Relaxed structures from a DFT study of Se on Ge's site at the 30° Shockley partial in Ge (Fd-3m)

They can include metastable forms and reference structures, such as a clean host or a free molecule. Learned potentials proposed many of the starting structures, and made any amorphous part.

The defect in the dipole's cell (Ge575Se), relaxed in r2SCAN:
576
Lattice="21.4749 -19.7064 0.976 20.3655 19.7064 -0.8394 0 0 16.0607" pbc="T T T"
Ge 12.504 9.42 -0.345
Ge 28.786 10.257 -0.284
Ge 17.216 6.138 -0.165
Ge 26.497 6.96 -0.19
Ge 19.515 9.407 -0.153
Ge 26.487 9.409 -0.206
Ge 14.839 10.237 -0.219
Ge 21.826 10.248 -0.167
Ge 14.874 12.707 -0.192
Ge 21.943 2.854 -0.055
Ge 17.277 3.68 -0.092
Ge 24.247 3.673 -0.082
Ge 24.194 6.131 -0.146
Ge 19.538 6.95 -0.14
Ge 21.86 12.704 -0.123
Ge 17.212 13.522 -0.128
Ge 24.174 13.524 -0.149
Ge 24.209 15.98 -0.076
Ge 17.279 15.983 -0.041
Ge 19.616 16.816 -0.022
Ge 19.745 -0.421 0.087
Ge 15.2 0.403 0.075
Ge 22.044 0.399 0.063
Ge 12.935 -0.43 0.158
Ge 12.973 -2.9 0.289
Ge 26.89 -2.866 0.262
Ge 29.328 -6.95 0.422
Ge 10.753 -6.299 0.46
Ge 31.661 -6.088 0.526
Ge 10.744 -3.894 0.46
Ge 31.669 -3.593 0.459
Ge 8.417 -7.02 0.582
Ge 6.147 -2.891 0.703
Ge 34.038 -2.833 0.884
Ge 6.204 -0.406 0.878
Ge 3.947 0.43 0.976
Ge 41.295 -0.418 1.107
Ge 39.009 0.421 1.172
Ge 4.231 2.888 1.198
Ge 34.264 -0.384 1.348
Ge 6.599 3.689 1.276
Ge 6.646 6.155 1.365
Ge 34.563 3.769 1.495
Ge 34.586 6.207 1.539
Ge 8.995 6.94 1.579
Ge 11.344 10.269 1.638
Ge 32.259 2.999 1.716
Ge 13.704 6.132 1.746
Ge 29.963 7.01 1.67
Ge 23.09 9.35 1.721
Ge 29.952 9.448 1.693
Ge 9.602 -0.651 1.794
Ge 11.433 2.808 1.752
Ge 13.751 3.667 1.833
Ge 27.673 6.149 1.801
Ge 16.033 6.954 1.826
Ge 16.009 9.416 1.803
Ge 18.334 10.247 1.833
Ge 25.356 10.244 1.823
Ge 25.322 12.692 1.836
Ge 18.455 2.855 1.94
Ge 25.422 2.859 1.924
Ge 20.769 3.668 1.943
Ge 27.714 3.696 1.858
Ge 20.702 6.126 1.875
Ge 23.024 6.915 1.874
Ge 18.357 12.707 1.892
Ge 20.681 13.529 1.876
Ge 30.091 -0.395 2.013
Ge 25.554 0.404 2.015
Ge 20.755 15.99 1.981
Ge 23.079 16.811 1.958
Ge 16.285 -0.423 2.136
Ge 23.254 -0.421 2.059
Ge 11.751 0.383 2.139
Ge 18.585 0.402 2.093
Ge 18.764 -16.814 2.192
Ge 21.086 -15.986 2.17
Ge 21.138 -13.527 2.246
Ge 21.069 -3.692 2.208
Ge 16.422 -2.878 2.226
Ge 23.381 -2.875 2.211
Ge 16.527 -12.687 2.306
Ge 23.464 -12.709 2.262
Ge 16.527 -10.237 2.332
Ge 23.48 -10.247 2.293
Ge 18.838 -9.419 2.291
Ge 25.809 -9.433 2.34
Ge 18.814 -6.965 2.279
Ge 25.799 -6.969 2.32
Ge 14.175 -6.166 2.348
Ge 21.127 -6.148 2.267
Ge 14.129 -3.712 2.294
Ge 28.084 -3.681 2.314
Ge 28.127 -6.146 2.401
Ge 9.587 -3.007 2.435
Ge 30.404 -2.821 2.394
Ge 32.24 0.642 2.355
Ge 30.491 -10.281 2.507
Ge 11.902 -9.459 2.457
Ge 11.884 -7.021 2.481
Ge 32.84 -6.951 2.569
Ge 7.268 -6.211 2.611
Ge 7.283 -3.772 2.656
Ge 35.187 -6.161 2.781
Ge 7.581 0.381 2.798
Ge 35.238 -3.695 2.871
Ge 37.604 -2.891 2.951
Ge 2.831 -0.422 2.978
Ge 0.546 0.418 3.038
Ge 37.894 -0.434 3.173
Ge 35.637 0.402 3.272
Ge 7.801 2.828 3.264
Ge 35.698 2.886 3.448
Ge 10.173 6.079 3.622
Ge 33.432 7.012 3.567
Ge 10.172 3.583 3.687
Ge 31.101 3.884 3.691
Ge 31.096 6.291 3.691
Ge 12.508 6.938 3.727
Ge 12.511 9.422 3.677
Ge 28.803 10.238 3.734
Ge 26.517 6.959 3.822
Ge 26.496 9.408 3.819
Ge 14.847 10.242 3.803
Ge 14.864 12.714 3.831
Ge 14.942 2.845 3.883
Ge 28.873 2.888 3.863
Ge 17.266 3.664 3.928
Ge 24.256 3.67 3.932
Ge 17.198 6.125 3.852
Ge 24.214 6.127 3.877
Ge 19.531 6.916 3.885
Ge 19.371 9.356 3.866
Se 21.854 10.236 3.866
Ge 21.869 12.855 3.898
Ge 17.2 13.529 3.903
Ge 24.218 13.536 3.873
Ge 24.236 15.997 3.936
Ge 28.905 0.417 3.994
Ge 21.951 2.856 3.961
Ge 17.264 15.989 3.985
Ge 19.603 16.812 4.004
Ge 19.794 -0.418 4.089
Ge 26.64 -0.418 4.077
Ge 15.071 0.394 4.125
Ge 22.093 0.401 4.065
Ge 22.219 -16.816 4.17
Ge 17.634 -15.979 4.225
Ge 24.558 -15.988 4.191
Ge 17.595 -3.697 4.233
Ge 24.56 -3.697 4.242
Ge 19.897 -2.873 4.204
Ge 12.765 -0.462 4.236
Ge 17.671 -13.522 4.293
Ge 24.618 -13.526 4.273
Ge 19.986 -12.701 4.264
Ge 26.958 -12.715 4.339
Ge 19.994 -10.244 4.295
Ge 15.37 -9.422 4.35
Ge 22.313 -9.427 4.297
Ge 15.347 -6.973 4.343
Ge 22.293 -6.969 4.284
Ge 24.615 -6.156 4.311
Ge 17.652 -6.15 4.288
Ge 12.972 -2.908 4.313
Ge 26.875 -2.866 4.283
Ge 13.072 -10.264 4.432
Ge 26.984 -10.246 4.361
Ge 29.333 -6.949 4.436
Ge 29.323 -9.432 4.485
Ge 10.704 -6.173 4.486
Ge 31.671 -6.094 4.537
Ge 10.684 -3.711 4.493
Ge 31.685 -3.6 4.469
Ge 8.412 -7.022 4.602
Ge 6.199 -2.911 4.71
Ge 6.408 -0.447 4.823
Ge 34.074 -2.856 4.88
Ge 4.102 0.409 4.941
Ge 32.312 0.637 4.922
Ge 41.228 -0.422 5.173
Ge 38.94 0.415 5.247
Ge 4.254 2.878 5.202
Ge 34.45 -0.422 5.254
Ge 6.615 3.679 5.272
Ge 6.656 6.149 5.37
Ge 34.586 3.777 5.477
Ge 34.593 6.214 5.549
Ge 32.293 2.988 5.598
Ge 9.001 6.939 5.589
Ge 29.959 7.016 5.739
Ge 29.951 9.452 5.74
Ge 11.341 10.272 5.656
Ge 11.403 2.79 5.784
Ge 13.696 6.12 5.767
Ge 27.669 6.152 5.83
Ge 16.029 6.946 5.847
Ge 16.013 9.411 5.823
Ge 25.352 10.239 5.838
Ge 30.266 -0.368 5.92
Ge 13.736 3.648 5.854
Ge 27.707 3.699 5.868
Ge 20.705 6.127 5.909
Ge 23.025 6.918 5.881
Ge 18.334 10.243 5.904
Ge 18.366 12.703 5.9
Ge 25.317 12.686 5.88
Ge 20.691 13.531 5.944
Ge 18.462 2.855 5.954
Ge 25.417 2.861 5.951
Ge 20.773 3.669 5.958
Ge 23.083 9.36 5.992
Ge 20.763 15.991 5.989
Ge 23.09 16.813 5.968
Ge 16.324 -0.424 6.101
Ge 23.225 -0.422 6.109
Ge 18.615 0.403 6.076
Ge 25.515 0.407 6.082
Ge 18.752 -16.816 6.216
Ge 21.077 -15.984 6.193
Ge 21.064 -3.693 6.226
Ge 16.428 -2.879 6.233
Ge 23.375 -2.876 6.229
Ge 21.132 -13.524 6.265
Ge 16.532 -12.682 6.315
Ge 23.459 -12.703 6.28
Ge 16.528 -10.234 6.347
Ge 23.48 -10.241 6.309
Ge 18.838 -9.418 6.308
Ge 18.812 -6.965 6.299
Ge 25.806 -6.961 6.334
Ge 21.124 -6.149 6.285
Ge 14.137 -3.716 6.316
Ge 28.103 -3.663 6.325
Ge 11.577 0.356 6.261
Ge 11.903 -9.463 6.445
Ge 25.812 -9.427 6.357
Ge 11.89 -7.027 6.444
Ge 14.182 -6.168 6.357
Ge 28.138 -6.134 6.413
Ge 30.435 -2.803 6.396
Ge 30.49 -10.281 6.521
Ge 32.833 -6.948 6.591
Ge 7.259 -6.217 6.635
Ge 9.554 -2.996 6.585
Ge 7.259 -3.781 6.706
Ge 35.177 -6.156 6.811
Ge 35.222 -3.686 6.908
Ge 2.9 -0.419 6.935
Ge 7.395 0.419 6.928
Ge 37.581 -2.883 6.981
Ge 0.614 0.42 7.009
Ge 37.741 -0.414 7.241
Ge 9.53 -0.644 7.261
Ge 7.764 2.851 7.301
Ge 35.439 0.45 7.357
Ge 35.655 2.916 7.473
Ge 10.163 6.083 7.643
Ge 33.435 7.012 7.581
Ge 10.153 3.59 7.709
Ge 31.158 3.699 7.689
Ge 31.143 6.161 7.698
Ge 12.501 6.937 7.744
Ge 12.504 9.42 7.693
Ge 26.498 6.959 7.839
Ge 26.488 9.407 7.844
Ge 14.843 10.236 7.82
Ge 28.786 10.257 7.753
Ge 14.875 12.706 7.841
Ge 29.073 0.444 7.946
Ge 14.963 2.85 7.898
Ge 28.871 2.891 7.872
Ge 17.278 3.68 7.94
Ge 17.217 6.138 7.871
Ge 24.196 6.131 7.901
Ge 19.539 6.951 7.908
Ge 19.518 9.408 7.895
Ge 21.829 10.248 7.909
Ge 21.862 12.705 7.929
Ge 17.213 13.522 7.915
Ge 24.175 13.524 7.899
Ge 21.943 2.854 7.981
Ge 24.247 3.675 7.952
Ge 17.278 15.983 7.99
Ge 24.21 15.981 7.96
Ge 19.617 16.817 8.015
Ge 19.746 -0.422 8.119
Ge 26.767 -0.413 8.057
Ge 15.201 0.403 8.106
Ge 22.044 0.399 8.094
Ge 22.234 -16.814 8.177
Ge 17.613 -15.982 8.245
Ge 24.571 -15.989 8.195
Ge 19.889 -2.875 8.222
Ge 12.936 -0.431 8.188
Ge 17.661 -13.523 8.311
Ge 24.625 -13.528 8.28
Ge 19.979 -12.703 8.282
Ge 26.965 -12.723 8.348
Ge 19.995 -10.245 8.31
Ge 22.313 -9.425 8.313
Ge 22.298 -6.966 8.298
Ge 17.641 -6.15 8.305
Ge 24.621 -6.15 8.325
Ge 17.587 -3.695 8.25
Ge 24.566 -3.69 8.254
Ge 12.973 -2.901 8.321
Ge 26.887 -2.865 8.293
Ge 26.986 -10.251 8.375
Ge 13.054 -10.247 8.449
Ge 15.364 -9.429 8.367
Ge 15.336 -6.979 8.362
Ge 29.322 -9.433 8.5
Ge 29.327 -6.949 8.453
Ge 10.754 -6.3 8.492
Ge 10.745 -3.894 8.492
Ge 31.666 -3.592 8.493
Ge 8.417 -7.019 8.618
Ge 31.661 -6.088 8.557
Ge 6.147 -2.89 8.735
Ge 34.037 -2.833 8.916
Ge 6.204 -0.404 8.908
Ge 3.947 0.429 9.008
Ge 41.294 -0.417 9.143
Ge 39.008 0.421 9.203
Ge 4.23 2.888 9.229
Ge 6.599 3.689 9.308
Ge 34.264 -0.384 9.38
Ge 6.645 6.156 9.397
Ge 34.563 3.769 9.526
Ge 34.586 6.207 9.57
Ge 8.994 6.941 9.61
Ge 32.259 2.999 9.747
Ge 29.961 7.011 9.702
Ge 29.952 9.449 9.729
Ge 11.34 10.27 9.673
Ge 9.601 -0.651 9.827
Ge 11.433 2.809 9.785
Ge 13.707 6.134 9.779
Ge 27.67 6.152 9.836
Ge 16.022 9.421 9.84
Ge 13.753 3.668 9.865
Ge 27.713 3.698 9.889
Ge 20.713 6.13 9.92
Ge 16.035 6.957 9.862
Ge 23.025 6.951 9.902
Ge 23.011 9.405 9.893
Ge 18.35 10.24 9.895
Ge 25.318 10.23 9.852
Ge 18.372 12.701 9.922
Ge 25.321 12.679 9.881
Ge 20.696 13.525 9.941
Ge 30.09 -0.394 10.043
Ge 25.554 0.404 10.047
Ge 18.458 2.857 9.971
Ge 25.422 2.859 9.957
Ge 20.77 3.674 9.976
Ge 20.752 15.984 10.012
Ge 23.075 16.812 9.992
Ge 23.254 -0.421 10.09
Ge 18.587 0.403 10.124
Ge 18.762 -16.814 10.222
Ge 21.085 -15.985 10.2
Ge 21.069 -3.693 10.238
Ge 23.38 -2.875 10.241
Ge 16.287 -0.422 10.167
Ge 11.751 0.384 10.169
Ge 21.137 -13.527 10.276
Ge 16.527 -12.687 10.336
Ge 23.463 -12.708 10.292
Ge 23.479 -10.247 10.322
Ge 18.838 -9.42 10.321
Ge 18.814 -6.966 10.309
Ge 21.127 -6.148 10.298
Ge 14.131 -3.712 10.325
Ge 28.082 -3.681 10.344
Ge 16.423 -2.878 10.257
Ge 16.528 -10.237 10.362
Ge 25.806 -9.433 10.369
Ge 25.798 -6.969 10.35
Ge 14.176 -6.165 10.379
Ge 28.125 -6.146 10.432
Ge 30.4 -2.819 10.427
Ge 32.24 0.642 10.386
Ge 30.488 -10.279 10.54
Ge 11.903 -9.459 10.489
Ge 11.886 -7.021 10.512
Ge 9.586 -3.008 10.466
Ge 32.84 -6.95 10.601
Ge 7.261 -6.213 10.645
Ge 7.281 -3.775 10.688
Ge 35.188 -6.161 10.815
Ge 7.578 0.378 10.832
Ge 35.236 -3.694 10.905
Ge 37.604 -2.893 10.984
Ge 2.83 -0.423 11.009
Ge 0.547 0.422 11.071
Ge 37.894 -0.435 11.204
Ge 35.637 0.402 11.303
Ge 7.799 2.826 11.296
Ge 35.698 2.886 11.478
Ge 33.432 7.012 11.597
Ge 10.169 3.583 11.718
Ge 31.101 3.885 11.722
Ge 10.171 6.079 11.653
Ge 31.095 6.291 11.721
Ge 12.51 9.423 11.709
Ge 12.506 6.938 11.757
Ge 26.482 9.417 11.848
Ge 14.846 10.242 11.835
Ge 28.793 10.238 11.765
Ge 14.948 2.852 11.917
Ge 28.873 2.889 11.893
Ge 17.214 6.135 11.885
Ge 24.202 6.136 11.906
Ge 19.535 6.953 11.914
Ge 26.507 6.967 11.852
Ge 19.522 9.413 11.898
Ge 21.841 10.238 11.898
Ge 14.869 12.714 11.862
Ge 21.862 12.697 11.928
Ge 17.208 13.523 11.932
Ge 24.179 13.519 11.902
Ge 28.905 0.418 12.024
Ge 21.952 2.857 11.991
Ge 17.27 3.675 11.957
Ge 24.255 3.679 11.961
Ge 17.267 15.985 12.017
Ge 24.228 15.978 11.967
Ge 19.604 16.813 12.035
Ge 19.796 -0.417 12.12
Ge 26.641 -0.42 12.106
Ge 22.094 0.403 12.095
Ge 22.218 -16.813 12.2
Ge 24.556 -15.986 12.221
Ge 19.898 -2.872 12.235
Ge 15.074 0.4 12.154
Ge 17.634 -15.979 12.255
Ge 17.672 -13.522 12.323
Ge 24.617 -13.525 12.303
Ge 19.986 -12.701 12.294
Ge 19.994 -10.244 12.325
Ge 22.313 -9.428 12.328
Ge 22.293 -6.97 12.314
Ge 17.653 -6.15 12.318
Ge 24.614 -6.156 12.342
Ge 17.596 -3.697 12.263
Ge 24.56 -3.698 12.272
Ge 12.974 -2.903 12.342
Ge 26.874 -2.867 12.313
Ge 12.767 -0.456 12.267
Ge 26.956 -12.714 12.369
Ge 26.981 -10.245 12.391
Ge 15.373 -9.422 12.381
Ge 15.349 -6.973 12.374
Ge 13.076 -10.265 12.462
Ge 29.317 -9.431 12.516
Ge 29.332 -6.948 12.466
Ge 10.704 -6.171 12.517
Ge 10.686 -3.709 12.524
Ge 31.685 -3.599 12.498
Ge 8.412 -7.021 12.633
Ge 31.67 -6.092 12.567
Ge 6.187 -2.922 12.74
Ge 34.071 -2.855 12.913
Ge 6.4 -0.456 12.853
Ge 4.098 0.41 12.971
Ge 32.312 0.637 12.953
Ge 41.227 -0.421 13.202
Ge 4.252 2.878 13.231
Ge 34.451 -0.422 13.285
Ge 38.94 0.417 13.277
Ge 6.612 3.679 13.302
Ge 6.654 6.149 13.4
Ge 34.587 3.777 13.508
Ge 32.293 2.989 13.628
Ge 34.594 6.213 13.579
Ge 8.998 6.939 13.619
Ge 11.335 10.273 13.684
Ge 11.4 2.791 13.815
Ge 13.695 6.121 13.797
Ge 29.956 7.017 13.768
Ge 29.952 9.453 13.766
Ge 30.266 -0.369 13.949
Ge 13.733 3.65 13.885
Ge 27.706 3.702 13.897
Ge 20.714 6.131 13.923
Ge 27.664 6.155 13.855
Ge 16.027 6.949 13.874
Ge 23.025 6.951 13.911
Ge 16.02 9.415 13.851
Ge 23.007 9.404 13.898
Ge 18.349 10.234 13.898
Ge 25.315 10.226 13.867
Ge 18.377 12.695 13.93
Ge 25.313 12.675 13.894
Ge 20.701 13.523 13.94
Ge 18.463 2.859 13.982
Ge 25.417 2.862 13.976
Ge 20.773 3.675 13.986
Ge 20.762 15.982 14.018
Ge 23.086 16.813 13.994
Ge 16.325 -0.423 14.131
Ge 23.225 -0.422 14.138
Ge 18.615 0.405 14.104
Ge 25.516 0.407 14.11
Ge 18.752 -16.816 14.247
Ge 21.077 -15.982 14.223
Ge 21.132 -13.524 14.295
Ge 16.533 -12.683 14.346
Ge 23.459 -12.702 14.311
Ge 23.48 -10.241 14.339
Ge 18.84 -9.419 14.339
Ge 18.813 -6.965 14.329
Ge 21.125 -6.149 14.316
Ge 14.137 -3.714 14.346
Ge 21.066 -3.694 14.256
Ge 16.428 -2.878 14.262
Ge 23.376 -2.876 14.259
Ge 11.576 0.358 14.292
Ge 16.53 -10.234 14.378
Ge 25.811 -9.426 14.388
Ge 25.806 -6.961 14.364
Ge 14.182 -6.167 14.386
Ge 28.137 -6.134 14.443
Ge 28.104 -3.664 14.354
Ge 30.435 -2.803 14.425
Ge 30.486 -10.281 14.548
Ge 11.904 -9.463 14.472
Ge 11.891 -7.027 14.474
Ge 32.833 -6.947 14.619
Ge 9.551 -2.997 14.614
Ge 7.252 -6.22 14.663
Ge 7.257 -3.784 14.735
Ge 35.178 -6.155 14.838
Ge 35.223 -3.685 14.937
Ge 37.583 -2.883 15.01
Ge 2.899 -0.42 14.964
Ge 0.614 0.422 15.036
Ge 7.391 0.414 14.956
Ge 9.529 -0.645 15.289
Ge 37.743 -0.415 15.27
Ge 7.761 2.847 15.328
Ge 35.44 0.45 15.388
Ge 35.656 2.916 15.504
Ge 33.435 7.012 15.61
Ge 10.148 3.589 15.74
Ge 31.158 3.698 15.719
Ge 10.161 6.082 15.671
Ge 31.143 6.161 15.726
Ge 12.498 6.938 15.772
Ge 14.962 2.85 15.927
Ge 28.871 2.89 15.9
Ge 29.075 0.443 15.975
Ge 26.767 -0.414 16.087
Ge 22.234 -16.814 16.206
Ge 24.571 -15.988 16.226
Ge 17.614 -15.982 16.276
Ge 17.662 -13.524 16.342
Ge 24.625 -13.527 16.311
Ge 19.98 -12.703 16.313
Ge 19.995 -10.245 16.341
Ge 22.314 -9.426 16.345
Ge 22.299 -6.967 16.329
Ge 17.641 -6.15 16.336
Ge 17.586 -3.695 16.281
Ge 24.568 -3.69 16.285
Ge 19.889 -2.875 16.252
Ge 26.965 -12.722 16.378
Ge 26.986 -10.251 16.405
Ge 15.364 -9.429 16.396
Ge 15.336 -6.978 16.391
Ge 24.622 -6.15 16.356
Ge 13.054 -10.247 16.478
Ge 29.323 -9.434 16.53
